We ran EV93 on orthorhombic Zn₂HgMgTe₄ in Amm2 and found that its calculated band gap is 0.97 eV.

We ran evGW0@r2SCAN on rhombohedral Al₃GaMg₂O₈ in R3m (under biaxial strain of +2.4% in the (101̄0) plane) and found that its calculated band gap is 6.29 eV.

We ran HSE06+D3 on monoclinic C₁₄H₈O₂ in P2₁/c (1 GPa) and found that its calculated band gap is 3.13 eV.

We ran hybrid DFT (HSE06) on monoclinic AgNCO in Pm and found that its calculated band gap is 2.95 eV.

We ran B3LYP on Mg5HgSSe5 in R3 and found that its calculated band gap is 3.18 eV.

We ran RS-DDH on C18H19Br2FeN6O3S2 in Cc and found that its calculated band gap is 2.62 eV.

We ran TM on tetragonal AlCuPt₂ in P4/mmm and found that its calculated band gap is 0.00 eV.

When trigonal TiV₂Si₂C₅ in P3m1 (in the unit cell of W₂TiSi₂C₅) is calculated with DFT (PBEsol), the calculated band gap is 0.00 eV.